Computed values

[DFT-HSE06] Cs2KMoCl6 (space group Fm-3m): calculated Eg (direct) = 3.76 eV
[DFT-HSE06] GaSiSe (space group R-3m): calculated Eg (direct) = 1.56 eV, calculated energy gap including spin-orbit interaction = 1.55 eV
[GW (G₀W₀@r²SCAN)] BaCa2Bi2 (space group P-3m1): calculated Eg (direct) = 2.05 eV, renormalisation factor Z at the valence-band maximum = 0.76, Z_CBM = 0.77, calculated energy gap including spin-orbit interaction = 1.64 eV, calculated SOC-corrected minimum direct gap = 1.71 eV
[r²SCAN+rVV10] RbAg2CuSe2 (space group Pnnm): calculated Eg (direct) = 1.01 eV
[DFT-r2SCAN] Ca3CrN4 (space group Pbca): calculated Eg (direct) = 1.89 eV
[DFT-HSE06] InSiSe3 (space group C2/m): calculated Eg (direct) = 1.68 eV, calculated energy gap including spin-orbit interaction = 1.25 eV
[DFT-HSE06] Ba2YCr3O7 (space group Pmmm): calculated Eg (direct) = 1.90 eV
[DFT-HSE06] CaCeGeO5 (space group C2/c): calculated Eg (direct) = 4.25 eV, calculated energy gap including spin-orbit interaction = 4.12 eV, calculated SOC-corrected minimum direct gap = 4.12 eV
[DFT-HSE06] SrCaCu2P2 (space group P-3m1): calculated Eg (direct) = 1.15 eV, calculated energy gap including spin-orbit interaction = 0.38 eV, calculated SOC-corrected minimum direct gap = 1.14 eV
[DFT-HSE06] CsGaUO2(PO4)2 (space group P-1): calculated Eg (direct) = 4.61 eV, calculated energy gap including spin-orbit interaction = 4.36 eV, calculated SOC-corrected minimum direct gap = 4.36 eV
[DFT-HSE06] BaYAgS3 (space group Cmcm): calculated Eg (direct) = 2.82 eV, calculated energy gap including spin-orbit interaction = 2.54 eV
[DFT-HSE06] KTl2PaS4 (space group P2/m): calculated Eg (direct) = 2.04 eV, calculated energy gap including spin-orbit interaction = 1.36 eV, calculated SOC-corrected minimum direct gap = 1.74 eV